Crystal; Symmetry; Method; Result
Cs₂Zn₃ScF₁₂ (cesium zinc scandium fluoride); R3̄m; r2SCAN meta-GGA; "imaginary dielectric function ε_2 (interband only) at 3 eV 0.10; imaginary dielectric function ε_2 (interband only) at 5 eV 0.02"
ordered Cu₂In₀.₅Ga₀.₅; C2/m; r2SCAN meta-GGA; "imaginary dielectric function ε_2 (interband only) at 3 eV 13; imaginary dielectric function ε_2 (interband only) at 5 eV 6.1"
BiReO₄ (bismuth rhenium oxide); Cmcm; r2SCAN meta-GGA; "imaginary dielectric function ε_2 (interband only) at 0.5 eV 1.4; imaginary dielectric function ε_2 (interband only) at 0.75 eV 3.1; imaginary dielectric function ε_2 (interband only) at 1 eV 7.2; imaginary dielectric function ε_2 (interband only) at 1.25 eV 11; imaginary dielectric function ε_2 (interband only) at 1.5 eV 13; imaginary dielectric function ε_2 (interband only) at 2 eV 5.3"
Mg₃Fe₃O₈ (magnesium iron oxide); R3̄m; r2SCAN+U; "imaginary dielectric function ε_2 (interband only) at 3 eV 2.2; imaginary dielectric function ε_2 (interband only) at 5 eV 3.3"
Ca3ZrNb2N6; C2/m; r2SCAN meta-GGA; "imaginary dielectric function ε_2 (interband only) at 3 eV 8.6; imaginary dielectric function ε_2 (interband only) at 5 eV 3.0"
intermetallic CaAu₃; P6₃/mmc; r2SCAN meta-GGA; "imaginary dielectric function ε_2 (interband only) at 0.5 eV 109; imaginary dielectric function ε_2 (interband only) at 0.75 eV 62; imaginary dielectric function ε_2 (interband only) at 1 eV 29; imaginary dielectric function ε_2 (interband only) at 1.25 eV 19; imaginary dielectric function ε_2 (interband only) at 1.5 eV 13; imaginary dielectric function ε_2 (interband only) at 2 eV 8.7"
TlMnSe₂ (thallium manganese selenide); R3̄m; r2SCAN meta-GGA; "imaginary dielectric function ε_2 (interband only) at 3 eV 7.2; imaginary dielectric function ε_2 (interband only) at 5 eV 8.6"
La₃Zn₄Ge₄ (lanthanum zinc germanide); C2/m; r2SCAN meta-GGA; "imaginary dielectric function ε_2 (interband only) at 3 eV 18; imaginary dielectric function ε_2 (interband only) at 5 eV 8.7"